DFT results

Ti$_3$MoRu$_2$ (space group No. 123), gold atom occupying a ruthenium lattice site ($\mathrm{Au_{Ru}}$), 1 in 8 by HSE06 -> substitution energy E$_{sub}$ 1.18 eV
TiMo$_2$GaC$_2$ (space group No. 194) by r2SCAN -> length of lattice vector a 2.995 Å, unit cell dimension c 18.57 Å